First-principles data

dication [Fe(NH3)5(H2O)]²⁺ in water, octahedral, S = 2 | ωB97M-V/SMD//B3LYP-D4 with no outer waters | lowest Wiberg bond order from Fe to ammonia: 0.18 | highest Wiberg bond order from Fe to ammonia: 0.19 | Wiberg bond index between iron and the aqua ligand: 0.11